[MS0] Fe2LaBa3O9 in P-3m1, neutral barium vacancy (V_Ba) (12-fold site), 30-atom host supercell: density of states within about 0.4 eV of the Fermi level = 0.215 states/eV per atom, spin polarisation near the Fermi level = -84.25 %, net spin moment of the cell = 12 μB, largest spin moment on one atom = 2.307 μB
[r2SCAN+rVV10+SOC] PdTa2 in Fmmm, neutral tantalum-on-palladium antisite (Ta_Pd), Ta-rich limit, 27-atom supercell (remark: doubtful: it includes the strain energy of another functional's geometry): formation energy = 0.95 eV
[HSE06] C14 Laves phase Re2Lu, (10-10) facet, 4.6 Å thick: density of states within about 0.2 eV of the Fermi level = 0.641 states/eV per atom
[r2SCAN+SOC] NiTiSc in Pnma, zirconium substitutional on scandium (Zr_Sc), 1-in-8 replacement: density of states within about 0.4 eV of the Fermi level = 0.729 states/eV per atom
[r2SCAN+SOC] PtFr2H2 in I4/mmm, (100) facet, 6.6 Å thick: work function = 2.36 eV
[r2SCAN+D3(BJ)] 1T-vanadium(IV) sulfide, carbon substitutional on sulfur (C_S), 1-in-18 replacement: lattice constant a = 3.222 Å, lattice constant c = 5.717 Å, mean distance from the doped site to its 3 nearest neighbours = 1.903 Å, change in volume per atom = -1.292 %
[r2SCAN] AuSnBi2 in P4/nmm: lattice constant a = 4.000 Å, lattice constant c = 14.57 Å
[LDA] In3Ga3AlSb7 in Cm, neutral H interstitial, 42-atom cell (remark: doubtful): net spin moment of the cell = 0.314 μB, largest spin moment on one atom = 0.114 μB
[r2SCAN] Ge10Si5C in P1, neutral Ge vacancy (site 4 of 10), 32-atom cell: mean outward shift of the defect site's first shell of neighbours = 0.103 Å, largest shift of a host atom = 0.537 Å
[PBEsol] SnIr6Sc5 in C2/m, neutral boron interstitial defect (B_i), 24-atom host supercell: density of states within about 0.4 eV of the Fermi level = 0.357 states/eV per atom
[r2SCAN] YSiO in R-3m, (11-20) facet, 7.5 Å thick: mean distance to the nearest neighbour = 2.216 Å, distance between the film's outermost nuclei = 5.782 Å, shortest distance between two atoms = 2.151 Å
[r2SCAN] Zn5Cd3Se4Te4 in Cm, lithium substitutional on cadmium (Li_Cd) (site 1 of 3), 1-in-9 replacement (remark: doubtful): calculated widest gap near the Fermi level = 0.383 eV